First-principles data

Compound & Space group & System & Method & Remark & Result \\
\hline
wurtzite GaN & - & magnesium dopant on a gallium site adjacent to a boron dopant on a gallium site (Mg$_{\mathrm{Ga}}$–B$_{\mathrm{Ga}}$), charge 0, C1 symmetry, local vibrational mode: the 9th highest of 9, in a phonon gap & DFT-r2SCAN & - & modal KE fraction (N neighbour, 1.55 Å from defect B) 0.27; fractional contribution of the defect's boron atom to the kinetic energy of the mode 0.19; modal KE fraction (N neighbour, 1.49 Å from defect B) 0.17; modal KE fraction (N neighbour, 1.53 Å from defect B) 0.16; fraction of the mode's kinetic energy on a nearby Mg atom 0.04 \\
cubic GaP & - & hydrogen at an interstitial site adjacent to a nitrogen dopant on a phosphorus site (H$_{\mathrm{i}}$–N$_{\mathrm{P}}$), charge -1, C2v symmetry, local vibrational mode: the 3rd highest of 6, a bend or wag of H across its bonds to Ga and Ga & DFT-r2SCAN & the cell may be too small & fractional contribution of the defect's hydrogen atom to the kinetic energy of the mode 0.96; angle between ⟨110⟩ and the displacement of the defect H atom 0 degrees \\
alpha-quartz GeO2 & P3121 & F on O's site next to Si on Ge's site, charge +1, C1 symmetry, local vibrational mode: the 3rd highest of 9 & DFT-r2SCAN & may lie within the host's longitudinal optical band & fraction of the mode's kinetic energy on an O atom 1.62 Å from the defect's Si (largest fraction among 3 such atoms) 0.40; KE(O)/KE(mode) for O at 1.62 Å from defect Si (2nd highest ratio of 3 such atoms) 0.23; proportion of the vibrational mode's kinetic energy carried by an O neighbour 1.62 Å away from the Si of the defect (3rd greatest share of 3 such neighbours) 0.17; fractional contribution of the defect's silicon atom to the kinetic energy of the mode 0.12 \\
zinc-blende GaAs & - & silicon dopant on an arsenic site adjacent to a nitrogen dopant on an arsenic site (Si$_{\mathrm{As}}$–N$_{\mathrm{As}}$), charge -1, Cs symmetry, local vibrational mode: the highest of 6 & DFT-r2SCAN & - & fractional contribution of the defect's nitrogen atom to the kinetic energy of the mode 0.93; fractional contribution to the mode kinetic energy from a Ga neighbour 2.06 Å away from the N of the defect 0.03; angle between ⟨111⟩ and the displacement of the defect N atom 6 degrees \\
2H-WS$_2$ & P6$_3$/mmc & carbon dopant on a sulfur site adjacent to a carbon dopant on a sulfur site (C$_{\mathrm{S}}$–C$_{\mathrm{S}}$), 2H polytype, at the measured lattice, charge -2, D3h symmetry, local vibrational mode: the 5th highest of 5, mostly of atoms other than the defect's C and C, in a phonon gap & DFT-r2SCAN & - & fraction of the mode's kinetic energy on a W atom 2.03 Å from the defect's C atom (largest fraction among 3 such atoms) 0.27; mode KE fraction on one W at 2.03 Å from defect C (2nd highest of 3 values) 0.26; 3rd highest kinetic energy distribution (KED) fraction among the 3 tungsten atoms 2.03 Å from the defect's carbon 0.25 \\
HfO$_2$ & Pca2$_1$ & oxygen self-interstitial adjacent to hydrogen at an interstitial site (O$_{\mathrm{i}}$–H$_{\mathrm{i}}$), charge -3, C1 symmetry, local vibrational mode: the 4th highest of 4, mostly of atoms other than the defect's H and O & DFT-r2SCAN & may lie within the host's longitudinal optical band & fraction of the mode's kinetic energy on a nearby O atom 0.45; mode kinetic energy fraction on O at 2.30 Å from the defect's O 0.14; fractional contribution of the defect's oxygen atom to the kinetic energy of the mode 0.09; mode kinetic energy fraction on O at 2.36 Å from the defect's O 0.03 \\
zinc-blende AlAs & F$\bar{4}$3m & missing aluminum atom adjacent to an oxygen dopant on an arsenic site (v$_{\mathrm{Al}}$–O$_{\mathrm{As}}$), charge 0, C3v symmetry, local vibrational mode: the 2nd highest of 5 & DFT-r2SCAN & the ground state's spin is unsure; may lie within the host's longitudinal optical band & fraction of the mode's kinetic energy on an Al atom 1.92 Å from the defect's O (largest fraction among 3 such atoms) 0.23; KE(Al)/KE(mode) for Al at 1.92 Å from defect O (2nd highest ratio of 3 such atoms) 0.23; proportion of the vibrational mode's kinetic energy carried by an Al neighbour 1.92 Å away from the O of the defect (3rd greatest share of 3 such neighbours) 0.23; fractional contribution of the defect's oxygen atom to the kinetic energy of the mode 0.18 \\
ZB InP & - & hydrogen at an interstitial site adjacent to a boron dopant on an indium site (H$_{\mathrm{i}}$–B$_{\mathrm{In}}$), charge +1, C3v symmetry, local vibrational mode: the 8th highest of 10, in a phonon gap & DFT-r2SCAN & - & fraction of the mode's kinetic energy on a P atom 1.97 Å from the defect's B atom (largest fraction among 3 such atoms) 0.23; mode KE fraction on one P at 1.97 Å from defect B (2nd highest of 3 values) 0.18; 3rd highest kinetic energy distribution (KED) fraction among the 3 phosphorus atoms 1.97 Å from the defect's boron 0.15; fractional contribution of the defect's boron atom to the kinetic energy of the mode 0.14; fractional contribution to the mode kinetic energy from a P neighbour 1.42 Å away from the H of the defect 0.09 \\
hexagonal La$_2$O$_3$ & P$\bar{3}$m1 & missing oxygen atom adjacent to a silicon dopant on a lanthanum site (v$_{\mathrm{O}}$–Si$_{\mathrm{La}}$), charge +3, at a 4-fold site of O, 6-fold site of O and a 4-fold site of O, C1 symmetry, local vibrational mode: the 4th highest of 4 & DFT-r2SCAN & - & fractional contribution of the defect's silicon atom to the kinetic energy of the mode 0.29; fractional contribution to the mode's kinetic energy from the larger contributor of 2 oxygen atoms 1.66 Å from the defect's silicon 0.28; modal KE fraction (O neighbour, 1.67 Å from defect Si) 0.23; fractional contribution to the mode's kinetic energy from the smaller contributor of 2 oxygen atoms 1.66 Å from the defect's silicon 0.13; modal KE fraction (O neighbour, 1.68 Å from defect Si) 0.05; polar angle θ of the displacement relative to c (defect Si) 18 degrees \\